Crystal & Space group & System & Method & Remark & Substitution energy [eV] \\
\hline
ScTe$_{2}$ (scandium telluride) & C2/m & substitutional Ti impurity at the Sc site (Ti$_{\mathrm{Sc}}$), sublattice concentration 1/10 & HSE06 & - & 1.27 \\
Mg$_{3}$CdSn$_{2}$O$_{8}$ (magnesium cadmium tin oxide) & Imm2 & substitutional Cl impurity at the O site (Cl$_{\mathrm{O}}$) (next to 1 Cd, 2 Mg and 1 Sn), sublattice concentration 1/16 & PBEsol+D3 & doubtful: it includes the strain energy of another functional's geometry & 2.45 \\